DFT results

| Crystal | Space group | Case | Functional | Remark | Surface energy [J/m2] | measured |
|---|---|---|---|---|---|---|
| Hf2Mo2C3 | C2/m | (110) surface, 9.0 Å film | DFT-HSE06 | doubtful: it includes the strain energy of another functional's geometry | 2.96 | - |
| Y₂ZrRh₃(101̄0) | P3̄m1 | thickness t = 16.3 Å | DFT-r2SCAN | - | 1.37 | - |
| Ta₅Pd(010) | Cmmm | thickness t = 6.7 Å | DFT-PBEsol | - | 3.03 | - |
| ZnTe | P42/mnm | (100) surface, 11.1 Å film | vdW-DF2 | doubtful: it includes the strain energy of another functional's geometry | 0.14 | ZnTe (F-43m): surface energy = 0.56 J/m² ((110) face, fracture energy, fracture experiments) |
| Pd2AuZn | Fm-3m | (110) surface, 11.0 Å film | DFT-HSE06 | doubtful: it includes the strain energy of another functional's geometry | 1.14 | - |
| SrSnS2 | P21/m | (010) surface, 10.4 Å film | DFT-HSE06 | doubtful: it includes the strain energy of another functional's geometry | 0.58 | - |
| SrAuP | P213 | (001) surface, 13.1 Å film | rev-vdW-DF2 | doubtful: it includes the strain energy of another functional's geometry | 0.86 | - |
| Ti2NbZn | I4/mmm | (100) surface, 3.9 Å film | PET-MAD-S 1.6 (machine-learned potential) | - | 1.89 | - |
| Ta₂RuSi₂(100) | C2/m | thickness t = 8.6 Å | SevenNet-l3i5 (machine-learned potential) | - | 2.05 | - |
| ordered NbW₀.₅Mo₀.₅(110) | P4/mmm | thickness t = 4.5 Å | PET-OMat-S (machine-learned potential) | - | 2.51 | - |
| Au2CuZn4 | R-3m | (0001) surface, 13.6 Å film | r²SCAN+SOC | - | 0.92 | - |
| Nb₅Te₄(101) | I4/m | thickness t = 10.3 Å | DFT-PBEsol | - | 1.33 | - |
| orthorhombic perovskite CaCrO₃(001) | - | thickness t = 5.2 Å | vdW-DF-C09 | not the ground state; doubtful: it includes the strain energy of another functional's geometry | 1.42 | - |
| LiHTe | Pmc21 | (110) surface, 7.4 Å film | PBEsol+D3(BJ) | doubtful: it includes the strain energy of another functional's geometry | 0.30 | - |
| V₃B₂(101) | P4/mbm | thickness t = 6.6 Å | PET-MAD-S 1.6 (machine-learned potential) | - | 4.12 | - |
| Au3Ag2 | P4/m | (110) surface, 13.5 Å film | DFT-r2SCAN | - | 1.15 | - |